| Crystal | Space group | System | Method | DOS within ~0.4 eV of EF [states/eV per atom] | Energy relative to the unstrained structure [meV/atom] | Average in-plane normal stress (+ tensile, − compressive) [GPa] |
|---|---|---|---|---|---|---|
| TaNb6Co6 | R-3m | +1.5% (10-10) biaxial strain | DFT (r2SCAN) | 1.047 | 8.089 | 6.139 |